Computed values

At the MACE-MPA-0 (machine-learned potential) level, Co4Ag in R-3m (remark: without LO-TO splitting) shows a highest optical phonon frequency at Γ of 221 cm⁻¹.